Computed values

[DFT-r2SCAN] (01-12) rhombohedral LaAlH6 surface [R-3m], H termination above 2 H: surface energy per unit area = 0.93 J/m^2
[DFT-r2SCAN] (10-11) hexagonal La(OH)3 surface, a half-occupied layer of H termination above O, a half-occupied layer of H and O: surface energy per unit area = 0.47 J/m^2
[DFT-r2SCAN] BaPdSn [P21/c], (001) surface, ending in Pd over BaSn: surface energy per unit area = 0.85 J/m^2
[DFT-r2SCAN] (10-11) hexagonal SrIn3 surface [P6_3/mmc], 2 In termination above Sr: surface energy per unit area = 0.58 J/m^2
[DFT-r2SCAN] (010) orthorhombic RbOH surface [Cmc2_1], H termination above O: surface energy per unit area = 0.12 J/m^2
[DFT-r2SCAN] (112) TiAl3-type VPt3 surface, VPt3 termination above VPt3: surface energy per unit area = 1.90 J/m^2
[DFT-r2SCAN] ZrP2 [Pnma], (210) surface, ending in Zr over 2 P: surface energy per unit area = 1.14 J/m^2
[r2SCAN+rVV10] Sr3GaP3 [Cmce], (201) surface, ending in Sr over P, P, Sr and Ga: surface energy per unit area = 0.95 J/m^2